Calculated properties

ZrRuSi (P$\bar{6}$2m)
functional: DFT (PBEsol)
net magnetization: 0.00 Bohr magnetons per atom

CsGeTaS5 (P1)
functional: r²SCAN+rVV10
average volume per atom: 25.9 A^3/atom